Simulation summary

The (101̄1) surface of rhombohedral Y₃Pd₂ (R3̄, no. 148) was studied in r2SCAN meta-GGA, where its r2SCAN-calculated energy of nondissociative adsorption of CH₄ equals -0.20 eV.
Within r2SCAN meta-GGA, the (11-20) surface of CuPt-ordered GaAlAs2 (R3m) is found to have a r2SCAN-calculated energy of nondissociative adsorption of CH₄ of -0.09 eV.